DFT results

Crystal  Method  Remark  Result
amorphous Si17Te83  r²SCAN+rVV10  a learned potential made the glass; this method failed its lab check; its conductivities tend to be low  AF thermal conductivity at 100 K 0.109 W/(m K); AF thermal conductivity at 150 K 0.113 W/(m K); AF thermal conductivity at 200 K 0.115 W/(m K); AF thermal conductivity at 250 K 0.116 W/(m K); AF thermal conductivity at 400 K 0.117 W/(m K); AF thermal conductivity at 500 K 0.117 W/(m K)
melt-quenched amorphous Al–Y–O (26.4 at.% Al, 13.6 at.% Y and 60 at.% O)  r²SCAN+rVV10  a learned potential made the glass; this method failed its lab check; its conductivities tend to be low  AF thermal conductivity at 600 K 1.27 W/(m K)
melt-quenched amorphous GaGeAsSe (atomic ratio Ga:Ge:As:Se = 17:26:26:31)  r²SCAN+rVV10  a learned potential made the glass; this method failed its lab check; its conductivities tend to be low  AF thermal conductivity at 600 K 0.235 W/(m K)
melt-quenched amorphous SiCN:H (43 at.% Si, 21 at.% C, 27 at.% N and 9 at.% H, ρ = 2.811 g/cm³)  r²SCAN+rVV10  a learned potential made the glass; this method failed its lab check; its conductivities tend to be low  AF thermal conductivity at 600 K 1.66 W/(m K)